Computed values

cubic perovskite PbMoO3 (space group Pm-3m)
functional: PBE
Voigt-Reuss-Hill Poisson ratio ν_VRH: 0.379
polycrystalline longitudinal sound velocity: 5.285 km s⁻¹
speed of sound (shear waves, polycrystal): 2.331 km s⁻¹
Debye characteristic temperature from elastic data: 333.5 K